low-temperature O5V3 / r²SCAN+U fit to orders / spin-wave bandwidth (total-energy mapping method): 185 meV / Curie-Weiss temperature from energy mapping: 187 K / mean-field estimate of the Curie point from Jij fitted to spin-configuration energies: 227 K / spin wave stiffness coefficient from exchange constants fitted to spin configurations: 89 meV Å²; vs lab value: Curie-Weiss temperature = -338 K (monoclinic, low-temperature, below the 430 K transition)
VSI [P21/m] / r²SCAN+rVV10 fit to orders / spin-wave bandwidth (total-energy mapping method): 485 meV / Curie-Weiss temperature from energy mapping: 1135 K / magnetic ordering temperature T_ord in the mean-field approximation (energy-mapping method): 1135 K
Ac2CrNiO6 [C2/m] / r²SCAN+U fit to orders / spin-wave bandwidth (total-energy mapping method): 113 meV / Curie-Weiss temperature from energy mapping: 197 K / mean-field estimate of the Curie point from Jij fitted to spin-configuration energies: 198 K / spin wave stiffness coefficient from exchange constants fitted to spin configurations: 85 meV Å²
La4Mn3NiO12 [P-1] / r²SCAN+U fit to orders / spin-wave bandwidth (total-energy mapping method): 307 meV / Curie-Weiss temperature from energy mapping: 1008 K / mean-field estimate of the Curie point from Jij fitted to spin-configuration energies: 1043 K / spin wave stiffness coefficient from exchange constants fitted to spin configurations: 310 meV Å²